Simulation summary

compound & symmetry & system & functional & remark & result \\
\hline
diamond (C) & - & pair made of substitutional Be and substitutional As, charge 0, spin 1/2, about C3v symmetry, nucleus: C with 4 C at 1.53 to 1.54 Å, 4.91 Å from the atom with the most spin, mean of 3 alike & r2SCAN on HSE06 geometries & in a test radical the isotropic part was over 25% off the all-electron value & isotropic ¹³C hyperfine coupling constant 14.8 MHz; ¹³C anisotropic hyperfine parameter b (A∥ = a + 2b) 2.30 MHz \\
amorphous indium gallium zinc oxide with an atomic ratio of In:Ga:Zn = 1:4:1 & - & Ga atom (bonded to 4 O at 1.82 to 1.88 Å) (the lower in coupling of 2 such), defect-free, melt-quenched sample 8 & r²SCAN & such values missed their lab check; a learned potential made the glass & gallium-71 quadrupolar coupling C_Q 11.4 MHz; η (EFG) 0.81 \\
amorphous form of Ga2O3 & - & O atom (neighbours Ga at 1.85 Å (which has 5 O), Ga at 1.90 Å (5 O), Ga at 1.94 Å (4 O); 2.62 Å from the defect) at interstitial H (charge -1; as H on metal; nearest metals Ga at 1.7 Å, Ga at 1.8 Å, Ga at 2.6 Å, Ga at 2.9 Å and Ga at 3.2 Å) & r2SCAN ΔSCF & not checked against measurements; a learned potential made the glass; usually not the lowest form at this charge; without the cell's charged background, about 0.2 eV higher per unit of positive charge & ΔE_B(O 1s) with respect to the pristine-film O average -0.69 eV \\
oxygen-vacancy–chlorine complex near the interface of an amorphous HfO2 film on amorphous SiO2 & - & 1.2 Å from interface 1 on the amorphous HfO2 side & r²SCAN & one site in one model; a metastable level in HSE06; the glass itself may hold the carrier; the same calculation in HSE06 missed its lab check & 0/-1 trap level above the valence band edge of amorphous HfO2 3.92 eV \\
zircon (ZrSiO4) & - & Au at the Zr position & r2SCAN with HSE06 band edges & spin-orbit coupling matters here, and is left out; less sure for a partly filled d or f shell; the host's gap may be too narrow & transition level ε(+/0) measured from the VBM 0.93 eV; transition level ε(+/0) measured down from the CBM 5.52 eV; transition level ε(0/−) measured from the VBM 1.84 eV; transition level ε(0/−) measured down from the CBM 4.61 eV; transition level ε(−/2−) measured from the VBM 2.84 eV; transition level ε(−/2−) measured down from the CBM 3.61 eV \\
MgZn7Se8 & F-43m, No. 216 & Al at the Zn position, ordered alloy, 24g, 4 Se first neighbours averaging 2.46 Å, elemental-reservoir limit with zero chemical potential offsets & r2SCAN with HSE06 band edges & not checked against measurements & defect formation energy at mid-gap -0.42 eV; favoured charge state with the Fermi energy at the middle of the band gap 1 e \\
the aqueous cleavage of the Si-O bond of Si(OH)3-OSiH3 (a cluster model of SiO2) by OH⁻ & - & 6 further explicit waters, etchant at 1 mol/L, associative path & ωB97M-V/C-PCM//B3LYP-D4 & this method missed its lab check & G_rel of the reactant complex (RC) at 25 °C, with the infinitely separated reactants set to zero -19.3 kJ/mol; first transition-state free energy with respect to infinitely separated reactants (silicon–oxygen bond formation and hydrogen transfer, 25 °C) 36.9 kJ/mol; Gibbs free energy change for forming the intermediate adduct from the separated reactants at 25 °C 0.8 kJ/mol; Gibbs free energy of TS2 (Si–O bond cleavage) relative to the separated reactants at 25 °C 27.4 kJ/mol; relative free energy of the product complex (PC) at 25 °C, with the sum of the isolated reactants set to zero -20.6 kJ/mol \\
amorphous oxide of In and Ga in the atomic ratio 3:1 & - & O atom (bonded to 3 In and 1 Ga at 1.81 to 2.62 Å), defect-free, melt-quenched sample 5 & r²SCAN & such values missed their lab check; a learned potential made the glass; the sign means little, as η is near 1 & ¹⁷O quadrupolar coupling constant C_Q 2.75 MHz; η (EFG) 0.99 \\
amorphous Al2O3 with 7.2 OH per nm² & - & N atom (bonded to 2 C and Zr, and to Al of the surface) of intact adsorbed Zr(NMe2)4, coverage 0.45 per nm² & r2SCAN on r2SCAN+rVV10 geometries & one small patch, and a learned potential made the glass; the surface is metastable, as it has a lower form; at best metastable, as a reacted form is lower & Bader charge on N in the ground state -1.41 e; atoms-in-molecules (AIM) charge on N with the core vacancy present and its charge counted -1.27 e; screening electrons gained by the adsorbate with the core hole (Bader count, which overstates charge transfer) 0.13 \\
Cu(111) (clean surface) & - & N atom (bonded to 2 C and Si) of intact adsorbed SiH2(NMe2)2, coverage 1.14 × 10¹⁴ cm⁻² & r2SCAN ΔSCF on r2SCAN+rVV10 geometries & not checked against measurements; the hole is probably overscreened in this small cell & core-level N 1s binding-energy shift (relative to N bonded to 2 C and Si in gaseous SiH2(NMe2)2, after adding the adsorbate-free surface's work function) -0.47 eV; final-state (screening) part of the N 1s shift (relative to N bonded to 2 C and Si in gaseous SiH2(NMe2)2, after adding the adsorbate-free surface's work function) -2.15 eV \\
amorphous indium gallium zinc oxide with an atomic ratio of In:Ga:Zn = 1:3:6 & - & O atom (bonded to 4 Zn; 2.15 Å from the defect) at an O vacancy (charge +2; the missing O was bonded to 1 Ga and 3 Zn; nearest metals Zn at 2.0 Å, Zn at 2.0 Å, Ga at 2.2 Å, Zn at 2.8 Å and Ga at 3.0 Å) & r²SCAN & not checked against measurements; a learned potential made the glass; includes a lasting rearrangement of the glass; without the cell's charged background, about 0.2 eV higher per unit of positive charge; with the core hole its sign may differ & initial-state contribution to the O 1s binding energy shift from the average over O atoms in the defect-free film 0.55 eV; initial-state O 1s core-level binding energy shift relative to the same atom in the defect-free structure 0.64 eV \\
tetragonal P42/nmc phase of HfO2 with Y (6.25% of cation sites) and Ce (3.12% of cation sites), charge-balanced by vacancies on 1.56% of the O sublattice & - & σ = 0, single SQS configuration, Hf29Y2CeO63 & r2SCAN+rVV10 & the tetragonal cell is distorted, and is tetragonal only on average & mass density ρ 10.084 g cm⁻³; effective frequency of the polar lattice vibrations 214 cm-1 \\